Computed values

- a-Hf$_{0.6}$Si$_{0.4}$O$_{2}$/GaN stack: dielectric-dependent PBE0 (remark: a learned potential made the glass) computed insulator band gap 7.376 eV
- a-Hf$_{0.8}$Ca$_{0.2}$O$_{1.8}$/4H-SiC stack: dielectric-dependent PBE0 (remark: a learned potential made the glass) computed insulator band gap 6.237 eV
- CaF$_{2}$(110) on Ho$_{2}$O$_{3}$(110): r2SCAN+rVV10 with HSE06 band edges (remark: 4f levels left out) band offset VBM(CaF$_{2}$) − VBM(Ho$_{2}$O$_{3}$) -2.94 eV, band offset CBM(CaF$_{2}$) − CBM(Ho$_{2}$O$_{3}$) 1.01 eV
- amorphous Si0.7Al0.3O1.85 on monolayer MoTe2: r2SCAN meta-GGA (remark: a learned potential made the glass; this method failed its lab check) mass density of the insulator 2.286 g/cm^3, ε$_{inf}$ (insulator) 2.199